Computed values

Q: What does HSE06 on r2SCAN geometries give for a Ga atom (bonded to 5 O; 3.02 Å from the defect) at interstitial H (charge +1; as a hydroxyl; nearest metals Zn at 2.4 Å, Zn at 2.5 Å, Zn at 2.5 Å, Ga at 3.0 Å and Zn at 3.0 Å) in amorphous Ga-Zn oxide (Ga:Zn = 1:1) (remark: such values missed their lab check; a learned potential made the glass; the sign means little, as η is near 1)?
A: The quadrupole coupling C_Q of ⁷¹Ga is 7.5 MHz.

Q: What does HSE06 on r2SCAN geometries give for a Ga atom (neighbours O at 1.95, 2.00, 2.09, 2.32 and 2.34 Å; H at 1.55 Å; nearest metal Ga at 3.07 Å; 1.55 Å from the defect) at interstitial H (charge -1; as H on metal; nearest metals Ga at 1.6 Å, Ga at 2.8 Å, Ga at 2.9 Å, Ga at 3.0 Å and Ga at 3.2 Å) in amorphous Ga2O3 (remark: such values missed their lab check; a learned potential made the glass; usually not the lowest form at this charge)?
A: The quadrupole coupling C_Q of ⁷¹Ga is -38.3 MHz and the field-gradient asymmetry η is 0.49.

Task: estimate the LAK on r2SCAN geometries result for a Ga atom (with a share of the trapped electrons; neighbours O at 1.87, 1.90 and 1.93 Å; nearest metal In at 2.72 Å; 1.76 Å from the defect) at an O vacancy (charge 0; the missing O was bonded to 2 In and 2 Ga; nearest metals Ga at 1.8 Å, In at 1.9 Å, Ga at 2.4 Å, In at 2.6 Å and Ga at 3.4 Å) in a-InGaZnO4 (low density, 5.53 g/cc) (remark: such values missed their lab check; a learned potential made the glass).
Answer: quadrupole coupling C_Q of ⁷¹Ga -13.8 MHz and field-gradient asymmetry η 0.65

Task: estimate the HSE06 on r2SCAN geometries result for a Ga atom (bonded to 5 O; 3.90 Å from the defect) at an O vacancy holding one H (charge -1; as H on metal; the missing O was bonded to 2 In and 1 Ga; nearest metals Ga at 1.9 Å, In at 2.1 Å, In at 2.3 Å, In at 3.2 Å and Ga at 3.3 Å) in amorphous In-Ga mixed oxide with a molar In-to-Ga ratio of 2:1 (remark: such values missed their lab check; a learned potential made the glass; metals trap two of the electrons, and in HSE06 such forms are almost never as stable as charge +1).
Answer: quadrupole coupling C_Q of ⁷¹Ga -12.4 MHz

Task: estimate the DFT (r2SCAN) result for a Ga atom (bonded to 4 O; 3.55 Å from the defect) at an O vacancy holding one H (charge -1; as H on metal; the missing O was bonded to 3 Ga; nearest metals Ga at 1.8 Å, Ga at 1.8 Å, Ga at 2.6 Å, Ga at 3.4 Å and Ga at 3.5 Å) in amorphous In-Ga mixed oxide with a molar In-to-Ga ratio of 1:5 (remark: such values missed their lab check; a learned potential made the glass; metals trap two of the electrons, and in HSE06 such forms are almost never as stable as charge +1; includes a lasting rearrangement of the glass).
Answer: quadrupole coupling C_Q of ⁷¹Ga 17.7 MHz and field-gradient asymmetry η 0.52

Q: What does DFT (r2SCAN) give for a Ga atom (with a share of the trapped electrons; neighbours O at 1.88, 1.89 and 1.96 Å; nearest metal Ga at 2.39 Å; 1.73 Å from the defect) at an O vacancy with one H 3.7 Å away (charge -1; as H on metal; the missing O was bonded to 1 Ga and 3 Zn; the metals nearest to the vacant site are Ga at 1.3 Å, Ga at 1.7 Å, Zn at 2.3 Å, Zn at 3.3 Å and Zn at 3.4 Å) in amorphous InGaZnO_x (In/Ga/Zn molar ratio 1/3/6) (remark: such values missed their lab check; a learned potential made the glass; metals trap two of the electrons, and in HSE06 such forms are almost never as stable as charge +1)?
A: The quadrupole coupling C_Q of ⁷¹Ga is -27.2 MHz and the field-gradient asymmetry η is 0.35.

Q: What does HSE06 on r2SCAN geometries give for a Ga atom (bonded to 5 O; to 4 O without the defect; 2.63 Å from the defect) at an O vacancy (charge +2; the missing O was bonded to 3 Ga; nearest metals Ga at 1.9 Å, Ga at 2.2 Å, Ga at 2.6 Å, In at 2.8 Å and Ga at 3.1 Å) in amorphous In-Ga mixed oxide with a molar In-to-Ga ratio of 1:2 (remark: such values missed their lab check; a learned potential made the glass; includes a lasting rearrangement of the glass; the sign means little, as η is near 1)?
A: The quadrupole coupling C_Q of ⁷¹Ga is 16.7 MHz.

Task: estimate the HSE06 on r2SCAN geometries result for a Ga atom (neighbours O at 1.78, 1.82, 1.87 and 1.95 Å; nearest metal Ga at 2.75 Å; 2.37 Å from the defect) at an O vacancy (charge +2; the missing O was bonded to 1 In and 2 Ga; nearest metals Ga at 2.4 Å, In at 2.5 Å, Ga at 2.5 Å, Zn at 2.9 Å and Zn at 3.3 Å) in amorphous In-Ga-Zn oxide (In:Ga:Zn = 1:3:2) (remark: such values missed their lab check; a learned potential made the glass).
Answer: quadrupole coupling C_Q of ⁷¹Ga 30.1 MHz and field-gradient asymmetry η 0.84

Task: estimate the DFT (r2SCAN) result for a Ga atom (bonded to 5 O at 1.88 to 2.02 Å) in amorphous InGaZnO_x (In/Ga/Zn molar ratio 1/4/1) (no defects, quench #7) (remark: such values missed their lab check; a learned potential made the glass; the sign means little, as η is near 1).
Answer: quadrupole coupling C_Q of ⁷¹Ga 7.9 MHz and field-gradient asymmetry η 0.91

Task: estimate the LAK on r2SCAN geometries result for a Ga atom (neighbours O at 1.83, 1.87, 2.00 and 2.11 Å; H at 1.71 Å; nearest metal In at 2.87 Å; 1.71 Å from the defect) at an O vacancy holding one H (charge +1; as H on metal; the missing O was bonded to 3 In and 1 Ga; nearest metals Ga at 1.9 Å, In at 2.2 Å, In at 2.3 Å, In at 2.7 Å and Zn at 3.0 Å) in amorphous In-Ga-Zn oxide (In:Ga:Zn = 3:1:2) (remark: such values missed their lab check; a learned potential made the glass).
Answer: quadrupole coupling C_Q of ⁷¹Ga -21.1 MHz and field-gradient asymmetry η 0.62

Q: What does HSE06 on r2SCAN geometries give for a Ga atom (neighbours O at 1.79, 1.84, 1.88 and 1.90 Å; nearest metal Zn at 2.89 Å; 2.29 Å from the defect) at interstitial H (charge +1; as a hydroxyl; nearest metals Ga at 2.3 Å, Zn at 2.4 Å, Ga at 2.5 Å, Ga at 2.5 Å and Zn at 2.6 Å) in amorphous Ga-Zn mixed oxide with a molar Ga-to-Zn ratio of 2:1 (remark: such values missed their lab check; a learned potential made the glass; the sign means little, as η is near 1)?
A: The quadrupole coupling C_Q of ⁷¹Ga is 16.6 MHz and the field-gradient asymmetry η is 0.91.

Q: What does DFT (r2SCAN) give for a Ga atom (bonded to 5 O; to 4 O without the defect; 2.72 Å from the defect) at interstitial H (charge -1; as a hydroxyl; nearest metals Ga at 2.3 Å, Ga at 2.4 Å, Ga at 2.6 Å, Ga at 2.7 Å and Zn at 3.1 Å) in amorphous Ga-Zn mixed oxide with a molar Ga-to-Zn ratio of 5:1 (remark: such values missed their lab check; a learned potential made the glass; metals trap two of the electrons)?
A: The quadrupole coupling C_Q of ⁷¹Ga is -14.2 MHz and the field-gradient asymmetry η is 0.46.